Crystal & Space group & System & measured & Functional & Remark & Result \\
\hline
orthorhombic V$_6$B$_3$C & #38 & - & - & HSE06 & without LO-TO splitting & highest Γ-point phonon frequency 787 cm^-1 \\
orthorhombic Y$_2$Mn$_2$CoCuGe$_4$ & #21 & - & - & HSE06 & - & DOS within ~0.2 eV of E$_F$ 0.229 states/eV per atom; maximum atom-resolved spin moment 4.091 Bohr magnetons \\
Co2AgAl & P3m1 & - & - & PBEsol+DMFT & - & largest persistent d-electron local moment in the paramagnet 1.293 Bohr magnetons; maximum instantaneous local moment of a d shell 1.777 Bohr magnetons; m*/m$_{band}$ 3.118 \\
rhombohedral KLi$_6$AsO$_6$ & #166 & - & - & GGA-PBEsol & - & bulk modulus K 99 GPa \\
tetragonal MoAl & #123 & - & - & GGA-PBEsol & - & volume 15.0 A^3/atom \\
monoclinic ordered Zr$_{0.5}$Ti$_{0.5}$Te$_2$ & #10 & +1.2% biaxial strain in the (100) plane & - & rVV10 & - & volume 30.1 A^3/atom \\
trigonal ordered Ga$_{0.5}$Al$_{0.5}$N & #156 & -2.4% biaxial strain in the (10-10) plane & - & LC-ωPBE & - & calculated VBM–CBM gap 9.87 eV \\
tetragonal Rh$_2$Fe$_3$ & #139 & - & - & GGA-PBEsol & - & volume 12.7 A^3/atom \\
AlPbO3 & P-31m & - & - & GGA-PBEsol & without LO-TO splitting & highest Γ-point phonon frequency 663 cm^-1 \\
rhombohedral RbBa$_2$TlI$_6$ & #146 & - & - & r2SCAN+SOC & - & volume 53.9 A^3/atom \\
monoclinic Rb$_4$RuO$_4$ & #12 & - & - & LDA & - & maximum atom-resolved spin moment 1.229 Bohr magnetons \\
LaRuBiO6 & P312 & - & - & GGA-PBEsol & - & bulk modulus K 124 GPa \\
cubic V$_3$Se & #223 & on the lattice of Nb3Se & - & HSE03 & - & calculated VBM–CBM gap 0.00 eV \\
CaSnPb3S5 & Imm2 & - & - & PET-MAD-S 1.6 (machine-learned potential) & - & E$_f$ -0.99 eV atom⁻¹ \\
AcHgO6I & P312 & +3% biaxial strain in the (0001) plane & - & MACE-MPA-0 (machine-learned potential) & - & E$_{strained}$ − E$_{unstrained}$ 14.83 meV atom⁻¹; mean in-plane stress (negative in compression) 4.839 GPa \\
Y2TiAl9 & P-3m1 & - & - & PET-OMAD-S (machine-learned potential) & - & bulk modulus K 81 GPa \\
trigonal Ga$_4$P$_2$AsSb & #156 & -2% uniaxial strain along [1-100] & - & GFN1-xTB (tight binding) & - & lowest zone-center optical phonon frequency (negative if imaginary) 29.68 cm^-1 \\
cubic ZrTaV$_4$ & #216 & - & - & HSE06 & without LO-TO splitting & highest Γ-point phonon frequency 239 cm^-1 \\
hexagonal KBeAs & #187 & - & - & LDA & - & volume 21.2 A^3/atom \\
cubic PtCu$_2$Al & #216 & - & - & HSE06 & without LO-TO splitting & highest Γ-point phonon frequency 278 cm^-1 \\
tetragonal BaLaHf$_2$O$_5$ & #123 & - & - & MS1 & - & calculated VBM–CBM gap 0.00 eV \\
AlB2-type YB$_2$ & - & - & band gap = 0 eV (metallic, no gap) & HSE12s & - & calculated VBM–CBM gap 0.00 eV \\
tetragonal Ca$_4$AsSeSCl & #119 & - & - & r²SCAN & - & a-axis lattice constant 5.834 Å; c 11.85 Å; calculated density 3.144 g/cc; mean nearest-neighbor separation 2.872 Å; shortest Se–X distance (X in the first shell) 2.920 Å; distance from selenium to the furthest atom in its first coordination sphere 3.036 Å \\
rhombohedral RbIrSe$_2$ & #166 & - & - & GGA-PBEsol & - & lowest zone-center optical phonon frequency (negative if imaginary) 72.54 cm^-1 \\
triclinic CuAgGeS$_2$Te & #1 & - & - & r2SCAN+D3(BJ) & - & volume 22.5 A^3/atom \\
cubic perovskite MgSnO$_3$ & - & - & - & r²SCAN & - & calculated lowest direct band-gap energy E$_{dir}$ 2.852 eV \\
Ba2HFBr2 & P-4m2 & - & - & WC & - & electron effective mass m* 0.53 m₀ \\
hcp Mg & - & - & resistivity = 4.5 μΩ cm (298 K, 99.8% Mg) & r²SCAN & - & room-temperature resistivity 4.1 μΩ-cm \\
tetragonal AgAl$_3$P$_2$Se$_2$ & #115 & - & - & r²SCAN & without LO-TO splitting & highest Γ-point phonon frequency 455 cm^-1 \\
tetragonal InAl$_2$ & #139 & - & - & HSEsol & - & calculated VBM–CBM gap 0.00 eV \\
LiLaSe2 & R-3m & - & - & HSE06 & - & calculated lowest direct band-gap energy E$_{dir}$ 3.271 eV \\
AuAlSe2 & P42/m & - & - & PET-MAD-S 1.6 (machine-learned potential) & - & arithmetic mean of the Voigt and Reuss shear moduli 6.71 GPa; E$_{Hill}$ 17.21 GPa; elastic modulus C$_{11}$ 16.15 GPa; elastic modulus C$_{12}$ 7.97 GPa; elastic modulus C$_{13}$ 7.21 GPa; elastic modulus C$_{33}$ 56.10 GPa \\